DFT results

TiMo₇ in C2/m, -2% uniaxial strain along [001] by PET-OMAD-S (machine-learned potential) -> energy relative to the unstrained cell 3.628 meV/atom, uniaxial stress, positive in tension -4.044 GPa
AgCuN in P6̄m2 by PET-OMAD-S (machine-learned potential) -> formation energy 0.57 eV/atom